With BKS (force field), we obtain for α-quartz silicon dioxide in P3₁21 a total energy with respect to the rutile-type structure of 50.71 meV per atom.